First-principles data

| Formula | Space group | Case | Theory | Magnetic moment per atom [μB per atom] |
|---|---|---|---|---|
| monoclinic Sc2FeSi2 (010) surface | C2/m | 5.9 Å film | HSE06 | 0.45 |